DFT results

PBEsol run on Ag diffusion in the Σ9 symmetric tilt grain boundary of fcc Rh with (221) boundary plane and [1-10] tilt axis (remark: the same calculation in r2SCAN missed its lab check) finished: diffusion barrier of the Ag_RhV_Rh pair along [1-10] = 1.67 eV, diffusion barrier of the Ag_RhV_Rh pair along [11-4] = 1.96 eV, migration energy of the Ag interstitial or interstitialcy along [1-10] = 1.32 eV, migration energy of the Ag interstitial or interstitialcy along [11-4] = 1.61 eV